Computed values

We ran r2SCAN on the (100) surface of LiScSiO4 [Pnma] (ending in Sc over 2 O, from the bulk band edges) and found that its valence band maximum below the vacuum level is 4.9 eV. We ran HSE06 on the (10-11) surface plane of NaDySe<sub>2</sub> (sodium dysprosium selenide) [R-3m] (top layer a half-occupied layer of Na, then Se, from the bulk band edges) (remark: 4f levels left out) and found that its valence band maximum below the vacuum level is 5.5 eV. When the (0 1 0) surface plane of C<sub>14</sub>H<sub>13</sub>AgBF<sub>4</sub>N<sub>5</sub> [P-1] (top layer H (out of HF), then F, F (out of HF) and H, from the bulk band edges) is calculated with HSE06, the valence band maximum below the vacuum level is 6.4 eV. We ran r2SCAN on the (0 0 1) surface plane of samsonite (Ag<sub>4</sub>MnSb<sub>2</sub>S<sub>6</sub>) (top layer S, then Sb, from the bulk band edges) and found that its valence band maximum below the vacuum level is 5.4 eV. We ran r2SCAN on the (10-10) surface plane of Sr<sub>4</sub>Zn<sub>3</sub>F<sub>14</sub> (strontium zinc fluoride) [P-62m] (top layer F, then Sr<sub>2</sub>ZnF<sub>4</sub>, from the bulk band edges) and found that its valence band maximum below the vacuum level is 7.5 eV. When the (1 0 1) surface plane of orthorhombic distrontium silicide (top layer Sr, then SrSi, from the bulk band edges) is calculated with r2SCAN, the valence band maximum below the vacuum level is 2.4 eV. We ran HSE06 on the (110) surface of Cu2AlBS4 [I-4] (ending in CuBS2 over S, from the bulk band edges) and found that its valence band maximum below the vacuum level is 6.2 eV. We ran HSE06 on the (100) surface of AgNO2 [Imm2] (ending in AgNO2 over AgNO2, from the bulk band edges) and found that its valence band maximum below the vacuum level is 6.5 eV. We ran HSE06 on the (0 0 1) surface plane of K<sub>2</sub>Ni(H<sub>2</sub>P<sub>2</sub>O<sub>7</sub>)<sub>2</sub>·2H<sub>2</sub>O [P-1] (top layer O, then H, O and HO, from the bulk band edges) and found that its valence band maximum below the vacuum level is 8.2 eV. We ran HSE06 on the (010) surface of beta-Sn2P2O7 [P-1] (ending in half a plane of O over Sn, from the bulk band edges) and found that its valence band maximum below the vacuum level is 7.5 eV. When the (10-10) surface plane of BaCaFe<sub>4</sub>O<sub>8</sub> (barium calcium iron oxide) [P-31m] (top layer Fe<sub>2</sub>O<sub>3</sub>, then Fe<sub>2</sub>O<sub>3</sub>, from the bulk band edges) is calculated with r2SCAN+U, the valence band maximum below the vacuum level is 7.5 eV. We ran r2SCAN on the (1 0 1) surface plane of BaSr<sub>2</sub>AlO<sub>4</sub>F [I4/mcm] (top layer a half-occupied layer of O<sub>2</sub>F, then Sr, O, BaAl, O, Sr, O<sub>2</sub>F and Sr, from the bulk band edges) and found that its valence band maximum below the vacuum level is 5.2 eV. We ran r2SCAN+rVV10 on the (101) facet of tetragonal Ag₂ScGaSe₄ [I-4] (Ag-terminated, with Se beneath, from the bulk band edges) and found that its valence band maximum below the vacuum level is 6.2 eV. We ran r2SCAN on the (0 0 1) surface plane of zirconium selenite [P2<sub>1</sub>/c] (top layer Se (out of SeO), then O, O (out of SeO), O, Zr, O, SeO, O, O, SeO and O, from the bulk band edges) and found that its valence band maximum below the vacuum level is 6.9 eV. When the (0 0 1) surface plane of CrCoSi (chromium cobalt silicide) [Pnma] (top layer Cr, then Si, from the bulk band edges) is calculated with HSE06, the valence band maximum below the vacuum level is 4.1 eV. When the (2 0 -1) surface plane of Ba<sub>2</sub>VO(PO<sub>4</sub>)<sub>2</sub> [C2/c] (top layer a half-occupied layer of Ba<sub>2</sub>O<sub>2</sub>, then OP, 2 O, VO, 2 O, OP, Ba<sub>2</sub>O<sub>2</sub> and OP, from the bulk band edges) is calculated with r2SCAN+U, the valence band maximum below the vacuum level is 4.8 eV.